Simulation summary

Calculations on S-site Zn (Zn(S)) (site 2 of 3) in HfS3 in P2_1/m, no. 11 (substituted fraction x = 1/24) with r2SCAN+D3(BJ) yield an energy of substitution of 1.04 eV.
Calculations on Al substituting for Ge (site 5 of 5) in Ge5Si3C6 in Cm (1 in 20) with GGA-PBEsol (remark: doubtful: it relaxed to a cell whose proportions differ from the given one's by over 8%) yield an energy of substitution of -0.33 eV.